{"compound": "VAg4", "space_group": "C2/m", "method": "PET-OMat-S (machine-learned potential)", "G_Hill [GPa]": 29.12, "Young's modulus E in the Hill approximation [GPa]": 78.38, "maximum phonon frequency at Γ (simulation cell) [cm⁻¹]": 182.0, "ν_VRH": 0.346, "longitudinal wave velocity of the polycrystalline aggregate [km s⁻¹]": 3.659, "transverse acoustic velocity vT in polycrystalline form [km s⁻¹]": 1.776}
{"compound": "CuHg2GaTe4", "space_group": "I-42m", "method": "DFT (PBEsol)", "G_Hill [GPa]": 18.72, "Young's modulus E in the Hill approximation [GPa]": 49.74, "single-crystal elastic constant C11 [GPa]": 62.78, "single-crystal elastic constant C12 [GPa]": 40.28, "single-crystal elastic constant C13 [GPa]": 40.91, "single-crystal elastic constant C33 [GPa]": 65.10}
{"compound": "Na2SnH6", "space_group": "Fm-3m", "method": "PET-OMat-S (machine-learned potential)", "G_Hill [GPa]": 4.65, "Young's modulus E in the Hill approximation [GPa]": 12.95, "single-crystal elastic constant C11 [GPa]": 23.06, "single-crystal elastic constant C12 [GPa]": 18.31, "single-crystal elastic constant C44 [GPa]": 7.28, "ν_VRH": 0.392}
{"compound": "Ba2ZrPtO6", "space_group": "Fm-3m, no. 225", "method": "DFT-LDA", "G_Hill [GPa]": 102.1, "Young's modulus E in the Hill approximation [GPa]": 260.1, "single-crystal elastic constant C11 [GPa]": 381.0, "single-crystal elastic constant C12 [GPa]": 96.70, "single-crystal elastic constant C44 [GPa]": 81.67}
{"compound": "Li2HgSiSe4", "space_group": "I-42m, no. 121", "method": "PET-OMAD-S (machine-learned potential)", "G_Hill [GPa]": 13.60, "Young's modulus E in the Hill approximation [GPa]": 36.20, "single-crystal elastic constant C11 [GPa]": 52.96, "single-crystal elastic constant C12 [GPa]": 35.20, "single-crystal elastic constant C13 [GPa]": 26.40, "single-crystal elastic constant C33 [GPa]": 43.62}
{"compound": "TiWPtAl5", "space_group": "Pmm2, no. 25", "method": "PET-OMat-S (machine-learned potential)", "G_Hill [GPa]": 81.34, "Young's modulus E in the Hill approximation [GPa]": 203.7, "ν_VRH": 0.252, "longitudinal wave velocity of the polycrystalline aggregate [km s⁻¹]": 5.693, "transverse acoustic velocity vT in polycrystalline form [km s⁻¹]": 3.278, "Debye characteristic temperature from elastic data [K]": 435.6}
{"compound": "rhombohedral germanium selenide", "space_group": "R3m, no. 160", "method": "DFT (PBEsol)", "G_Hill [GPa]": 34.67, "Young's modulus E in the Hill approximation [GPa]": 83.86, "single-crystal elastic constant C11 [GPa]": 117.5, "single-crystal elastic constant C12 [GPa]": 24.43, "single-crystal elastic constant C13 [GPa]": 29.25, "single-crystal elastic constant C33 [GPa]": 55.62}
{"compound": "KSrSCl", "space_group": "R3m, no. 160", "method": "PET-OMat-S (machine-learned potential)", "G_Hill [GPa]": 14.32, "Young's modulus E in the Hill approximation [GPa]": 35.82, "single-crystal elastic constant C11 [GPa]": 48.53, "single-crystal elastic constant C12 [GPa]": 14.95, "single-crystal elastic constant C13 [GPa]": 13.79, "single-crystal elastic constant C33 [GPa]": 35.70}
{"compound": "K2InBiI4Br2", "space_group": "P1, no. 1", "method": "PET-OMat-S (machine-learned potential)", "G_Hill [GPa]": 3.76, "Young's modulus E in the Hill approximation [GPa]": 10.10, "maximum phonon frequency at Γ (simulation cell) [cm⁻¹]": 127.2, "ΔE_mix vs. R3 K2InBiBr6 and R3 K2InBiI6 [meV per atom]": 4.363, "ν_VRH": 0.342, "longitudinal wave velocity of the polycrystalline aggregate [km s⁻¹]": 2.018}
{"compound": "SrAuGa2Sn", "space_group": "Imm2, no. 44", "method": "SevenNet-l3i5 (machine-learned potential)", "G_Hill [GPa]": 11.82, "Young's modulus E in the Hill approximation [GPa]": 33.04, "ν_VRH": 0.397, "longitudinal wave velocity of the polycrystalline aggregate [km s⁻¹]": 3.033, "transverse acoustic velocity vT in polycrystalline form [km s⁻¹]": 1.252, "Debye characteristic temperature from elastic data [K]": 146.4}
{"compound": "Zr2VIn", "space_group": "P4/mmm, no. 123", "method": "PET-OMat-S (machine-learned potential)", "G_Hill [GPa]": 34.46, "Young's modulus E in the Hill approximation [GPa]": 91.93, "single-crystal elastic constant C11 [GPa]": 120.8, "single-crystal elastic constant C12 [GPa]": 86.40, "single-crystal elastic constant C13 [GPa]": 76.33, "single-crystal elastic constant C33 [GPa]": 113.6}
{"compound": "YRuGa5", "space_group": "P4/mmm, no. 123", "method": "MACE-MPA-0 (machine-learned potential)", "G_Hill [GPa]": 49.22, "Young's modulus E in the Hill approximation [GPa]": 123.0, "single-crystal elastic constant C11 [GPa]": 153.2, "single-crystal elastic constant C12 [GPa]": 31.46, "single-crystal elastic constant C13 [GPa]": 58.82, "single-crystal elastic constant C33 [GPa]": 132.8}
{"compound": "Cd6Te5Se", "space_group": "P31m", "method": "Stillinger-Weber (force field)", "G_Hill [GPa]": 21.39, "Young's modulus E in the Hill approximation [GPa]": 55.26, "single-crystal elastic constant C11 [GPa]": 74.19, "single-crystal elastic constant C12 [GPa]": 31.10, "single-crystal elastic constant C13 [GPa]": 27.49, "single-crystal elastic constant C33 [GPa]": 77.87}
{"compound": "ordered HfTa0.5Nb2.5S6", "space_group": "P1, no. 1", "method": "PET-MAD-S 1.6 (machine-learned potential)", "G_Hill [GPa]": 44.26, "Young's modulus E in the Hill approximation [GPa]": 108.5, "maximum phonon frequency at Γ (simulation cell) [cm⁻¹]": 425.2, "ν_VRH": 0.226, "longitudinal wave velocity of the polycrystalline aggregate [km s⁻¹]": 4.788, "transverse acoustic velocity vT in polycrystalline form [km s⁻¹]": 2.848}
{"compound": "ordered CdS0.8Te0.2", "space_group": "I-4, no. 82", "method": "PET-OMat-S+D3(BJ) (machine-learned potential)", "G_Hill [GPa]": 15.11, "Young's modulus E in the Hill approximation [GPa]": 41.43, "single-crystal elastic constant C11 [GPa]": 70.10, "single-crystal elastic constant C12 [GPa]": 42.64, "single-crystal elastic constant C13 [GPa]": 47.97, "single-crystal elastic constant C33 [GPa]": 65.28}
{"compound": "NaInGeO4", "space_group": "I-4, no. 82", "method": "SevenNet-l3i5 (machine-learned potential)", "G_Hill [GPa]": 17.37, "Young's modulus E in the Hill approximation [GPa]": 45.82, "single-crystal elastic constant C11 [GPa]": 58.80, "single-crystal elastic constant C12 [GPa]": 30.46, "single-crystal elastic constant C13 [GPa]": 36.75, "single-crystal elastic constant C33 [GPa]": 54.26}
{"compound": "ordered RuAl0.75In2.25", "space_group": "P1, no. 1", "method": "DFT (PBEsol)", "G_Hill [GPa]": 54.80, "Young's modulus E in the Hill approximation [GPa]": 139.0, "maximum phonon frequency at Γ (simulation cell) [cm⁻¹]": 358.8, "ΔE_mix vs. P42/mnm RuIn3 and P42/mnm RuAl3 [meV per atom]": 25.13, "ν_VRH": 0.269, "longitudinal wave velocity of the polycrystalline aggregate [km s⁻¹]": 4.763}
{"compound": "GePTe3", "space_group": "R-3, no. 148", "method": "rVV10", "G_Hill [GPa]": 11.61, "Young's modulus E in the Hill approximation [GPa]": 29.12, "single-crystal elastic constant C11 [GPa]": 58.05, "single-crystal elastic constant C12 [GPa]": 20.41, "single-crystal elastic constant C13 [GPa]": 9.75, "single-crystal elastic constant C33 [GPa]": 17.31}
{"compound": "Na3LuF6", "space_group": "R3, no. 146", "method": "DFT (PBEsol)", "G_Hill [GPa]": 19.13, "Young's modulus E in the Hill approximation [GPa]": 49.67, "single-crystal elastic constant C11 [GPa]": 71.77, "single-crystal elastic constant C12 [GPa]": 34.37, "single-crystal elastic constant C13 [GPa]": 26.87}
{"compound": "ordered Cd0.4Zn0.6S0.2Te0.8", "space_group": "R3m, no. 160", "method": "PET-OMAD-S+D3(BJ) (machine-learned potential)", "G_Hill [GPa]": 10.15, "Young's modulus E in the Hill approximation [GPa]": 28.57, "single-crystal elastic constant C11 [GPa]": 72.93, "single-crystal elastic constant C12 [GPa]": 38.49, "single-crystal elastic constant C13 [GPa]": 37.12, "single-crystal elastic constant C33 [GPa]": 97.73}
{"compound": "BaAuSn", "space_group": "P63/mmc", "method": "PET-MAD-S 1.6 (machine-learned potential)", "G_Hill [GPa]": 22.78, "Young's modulus E in the Hill approximation [GPa]": 58.14, "single-crystal elastic constant C11 [GPa]": 89.98, "single-crystal elastic constant C12 [GPa]": 43.28, "single-crystal elastic constant C13 [GPa]": 25.06, "single-crystal elastic constant C33 [GPa]": 49.23}
{"compound": "Zn3PtSn8", "space_group": "Pm-3m, no. 221", "method": "MACE-MPA-0 (machine-learned potential)", "G_Hill [GPa]": 8.77, "Young's modulus E in the Hill approximation [GPa]": 25.01, "single-crystal elastic constant C11 [GPa]": 77.60, "single-crystal elastic constant C12 [GPa]": 46.32, "single-crystal elastic constant C44 [GPa]": 5.83, "ν_VRH": 0.426}
{"compound": "AgInSeTe", "space_group": "Cc, no. 9", "method": "DFT (PBEsol)", "G_Hill [GPa]": 14.19, "Young's modulus E in the Hill approximation [GPa]": 38.79, "maximum phonon frequency at Γ (simulation cell) [cm⁻¹]": 196.2, "ν_VRH": 0.367, "longitudinal wave velocity of the polycrystalline aggregate [km s⁻¹]": 3.373, "transverse acoustic velocity vT in polycrystalline form [km s⁻¹]": 1.546}
{"compound": "RbCl2F", "space_group": "P4/mmm, no. 123", "method": "BEEF-vdW", "G_Hill [GPa]": 4.42, "Young's modulus E in the Hill approximation [GPa]": 12.20, "single-crystal elastic constant C11 [GPa]": 28.46, "single-crystal elastic constant C12 [GPa]": 9.92, "single-crystal elastic constant C13 [GPa]": 5.93}
{"compound": "Y3Cu3SiGe2", "space_group": "P-62m, no. 189", "method": "PET-OMat-S (machine-learned potential)", "G_Hill [GPa]": 52.10, "Young's modulus E in the Hill approximation [GPa]": 131.4, "single-crystal elastic constant C11 [GPa]": 137.4, "single-crystal elastic constant C12 [GPa]": 62.08, "single-crystal elastic constant C13 [GPa]": 66.11, "single-crystal elastic constant C33 [GPa]": 167.7}
{"compound": "FeCu3", "space_group": "P4/mmm, no. 123", "method": "PET-OMat-S (machine-learned potential)", "remark": "doubtful", "G_Hill [GPa]": 40.11, "Young's modulus E in the Hill approximation [GPa]": 109.2, "ν_VRH": 0.361}
{"compound": "Cd4SnSSe4", "space_group": "R3m, no. 160", "method": "PET-MAD-S 1.6 (machine-learned potential)", "G_Hill [GPa]": 28.50, "Young's modulus E in the Hill approximation [GPa]": 74.23, "single-crystal elastic constant C11 [GPa]": 99.31, "single-crystal elastic constant C12 [GPa]": 43.62, "single-crystal elastic constant C13 [GPa]": 45.23, "single-crystal elastic constant C33 [GPa]": 96.66}
{"compound": "RbNaAuBi", "space_group": "Ama2, no. 40", "method": "DFT (PBEsol)", "G_Hill [GPa]": 6.29, "Young's modulus E in the Hill approximation [GPa]": 16.92, "ν_VRH": 0.345, "longitudinal wave velocity of the polycrystalline aggregate [km s⁻¹]": 2.020, "transverse acoustic velocity vT in polycrystalline form [km s⁻¹]": 0.982}
{"compound": "Li4BaSb2", "space_group": "R-3m, no. 166", "method": "PET-MAD-S 1.6 (machine-learned potential)", "G_Hill [GPa]": 22.87, "Young's modulus E in the Hill approximation [GPa]": 54.28, "single-crystal elastic constant C11 [GPa]": 68.64, "single-crystal elastic constant C12 [GPa]": 11.14, "single-crystal elastic constant C13 [GPa]": 9.31, "single-crystal elastic constant C33 [GPa]": 63.52}
{"compound": "ordered Cs0.5Rb0.25K0.25Cl", "space_group": "P2/m, no. 10", "method": "PET-MAD-S 1.6+D3(BJ) (machine-learned potential)", "G_Hill [GPa]": 8.55, "Young's modulus E in the Hill approximation [GPa]": 21.90, "maximum phonon frequency at Γ (simulation cell) [cm⁻¹]": 151.2, "ν_VRH": 0.281, "longitudinal wave velocity of the polycrystalline aggregate [km s⁻¹]": 3.070, "transverse acoustic velocity vT in polycrystalline form [km s⁻¹]": 1.693}
{"compound": "Al4P3As", "space_group": "P-4m2", "method": "GFN1-xTB (tight binding)", "G_Hill [GPa]": 35.47, "Young's modulus E in the Hill approximation [GPa]": 90.93, "single-crystal elastic constant C11 [GPa]": 124.8, "single-crystal elastic constant C12 [GPa]": 29.93, "single-crystal elastic constant C13 [GPa]": 53.92, "single-crystal elastic constant C33 [GPa]": 100.2}
{"compound": "ordered Ba0.5Ca0.5AuAs0.25P0.75", "space_group": "Cm, no. 8", "method": "PET-OMAD-S (machine-learned potential)", "G_Hill [GPa]": 37.89, "Young's modulus E in the Hill approximation [GPa]": 95.69, "maximum phonon frequency at Γ (simulation cell) [cm⁻¹]": 291.8, "ΔE_mix vs. P-3m1 BaCaAu2As2 and P-3m1 BaCaAu2P2 [meV per atom]": 2.316, "ν_VRH": 0.263, "longitudinal wave velocity of the polycrystalline aggregate [km s⁻¹]": 3.853}